Computed values

amorphous SiO2 with 4.1 OH per 100 Å² of surface, methanethiol adsorbed, surface cell area 1.45 nm² by r2SCAN+rVV10 (remark: one patch of a glass that a learned potential made; the slab has a lower form) → d(S_ads–H_surf), shortest 2.36 Å, net Bader charge of the adsorbed molecule 0.07 e